We ran WC on MgTaAu2 in P4/mmm (remark: doubtful: it includes the strain energy of another functional's geometry) and found that its E_form is -0.31 eV per atom.
When CsAlAsH in P3m1 is calculated with DFT (LDA), the E_form is -0.50 eV per atom.
When BaSrMg₆Ag₄ in Pmmm (1:1 superlattice) is calculated with DFT-r2SCAN, the E_form is -0.19 eV per atom.
When HfLi₂AgAuHg in Pc (2:2 superlattice) is calculated with PET-MAD-S 1.6 (machine-learned potential), the E_form is -0.19 eV per atom.
We ran DFT-HSE06 on BGe₂As in I4̄2d and found that its E_form is 0.03 eV per atom.
When CaRu2Ni3 in P6/mmm is calculated with OFR2 (remark: doubtful: it includes the strain energy of another functional's geometry), the E_form is 0.16 eV per atom.
When Ir2Co2SiGe in P4/nmm (2 + 2 superlattice) is calculated with DFT-PBEsol, the E_form is -0.27 eV per atom.
We ran DFT-r2SCAN on CaLiGa₃ in I4̄m2 and found that its E_form is -0.48 eV per atom.
We ran SevenNet-0 (machine-learned potential) on NiSi2 in Fm-3m and found that its E_form is -0.37 eV per atom. As measured, it has a formation enthalpy of -94.2 kJ/mol, or -0.325 eV/atom (298 K).
When CsRbHfF₄Br₂ in Cm (1:1 superlattice) is calculated with rSCAN (remark: doubtful: it includes the strain energy of another functional's geometry), the E_form is -3.11 eV per atom.
We ran SevenNet-l3i5 (machine-learned potential) on GaInO₂ in R3̄m and found that its E_form is -1.21 eV per atom.
We ran r2SCAN+D3(BJ) on a nanosheet of HfSSe and found that its E_form is -1.65 eV per atom.
When Hf6SnGeN2 in Amm2 (1 + 1 superlattice) is calculated with PET-OMat-S (machine-learned potential), the E_form is -1.03 eV per atom.
We ran PET-OMat-S (machine-learned potential) on CoGaGe in Pnma and found that its E_form is -0.19 eV per atom.
When Ta2Zr2In2AlGa in P4mm (3 + 3 superlattice) is calculated with DFT-r2SCAN, the E_form is -0.26 eV per atom.
When dinickel boride in P6₃/mmc is calculated with RPA@r2SCAN, the E_form is -0.03 eV per atom. As measured, Ni2B (tetragonal, I4/mcm) has a formation enthalpy of -63.8 kJ/mol (298 K).
When ZrCl₂Br₂ in P2/c is calculated with DFT (LDA) (remark: doubtful: it includes the strain energy of another functional's geometry), the E_form is -1.87 eV per atom.
We ran DFT-PBEsol on HfZrIr₃Ni₃ in Pmmm (2:2 superlattice) and found that its E_form is -0.62 eV per atom.
When TaMoV₂C₂ in Pm is calculated with DFT-PBEsol, the E_form is -0.49 eV per atom.
We ran DFT-PBEsol on Na₂RhSbSe₄ in P2₁/m (2:2 superlattice) and found that its E_form is -0.63 eV per atom.
We ran PET-MAD-S 1.6 (machine-learned potential) on LaYOs₄ in F4̄3m (1:1 superlattice) and found that its E_form is -0.15 eV per atom.
When germanium arsenide in I4mm is calculated with DFT-r2SCAN, the E_form is 0.08 eV per atom.
We ran r2SCAN+rVV10 on HfNbS₂Te₂ in P3m1 and found that its E_form is -1.11 eV per atom.
When AgCuIn2 in P-6m2 is calculated with optB86b-vdW (remark: doubtful: it includes the strain energy of another functional's geometry), the E_form is 0.10 eV per atom.